Compound & Case & Theory & Remark & Trap depth E_c − E_t (2+/+) [eV] & Trap depth E_c − E_t (+/0) [eV] & Trap level E_t − E_v (2+/+) [eV] & Trap level E_t − E_v (+/0) [eV] \\
\hline
self-trapped holes (a peroxide at charge +2) in amorphous InGaZnO4 of low density (4.75 g/cm³) & on atoms within a few Å of an O site at the top of the valence band, originally bonded to Zn at 1.85 Å, Zn at 1.91 Å, In at 2.08 Å & r²SCAN & a learned potential made the glass; not checked against measurements, and a related check on crystals missed; a single hole may be bound too weakly; one site in one model; includes a lasting rearrangement of the glass; the holes would rather be in the valence band & 1.86 & 1.89 & -0.27 & -0.30 \\